Simulation summary

With DFT-PBEsol, we obtain for Hf3Zr3Al6C10 [P-3m1] a mean atomic volume of 11.9 Å^3/atom.

With DFT-PBE, we obtain for ordered Si0.5Ge0.5 [P6_3/mmc, no. 194] a mean atomic volume of 18.3 Å^3/atom.